Calculated properties

[HSE12] SrCaGa2 (space group No. 38), (110)-oriented surface, 9.1 Å thin film: density of states within about 0.2 eV of the Fermi energy = 0.383 states/eV per atom
[optPBE-vdW] Rh2In2Sn (space group No. 127), (100)-oriented surface, 10.6 Å thin film: density of states within about 0.2 eV of the Fermi energy = 0.605 states/eV per atom
[PBEsol] TiZnGa (space group No. 194): density of states within about 0.2 eV of the Fermi energy = 0.406 states/eV per atom, G_VRH = 86.64 GPa, Hill-averaged Young's modulus = 211.2 GPa, elastic constant C11 = 246.5 GPa, elastic constant C12 = 83.23 GPa, elastic constant C13 = 66.30 GPa
[r2SCAN] Fe4Co (space group No. 69), (010)-oriented surface, 7.9 Å thin film: density of states within about 0.2 eV of the Fermi energy = 0.731 states/eV per atom, spin polarisation near the Fermi level = -61.87 %, maximum atom-resolved spin moment = 3.027 Bohr magnetons
[vdW-DF2] CoCuInBi (space group No. 26): density of states within about 0.2 eV of the Fermi energy = 0.719 states/eV per atom
[HSE06] Sr2Cu3O5 (space group No. 65), (100)-oriented surface, 5.8 Å thin film: density of states within about 0.2 eV of the Fermi energy = 0.188 states/eV per atom
[WC] Pt2Cu3 (space group P42/m): density of states within about 0.2 eV of the Fermi energy = 0.581 states/eV per atom
[r2SCAN] RuZn3 (space group I4/mmm), (100) surface, 7.4 Å film: density of states within about 0.2 eV of the Fermi energy = 0.584 states/eV per atom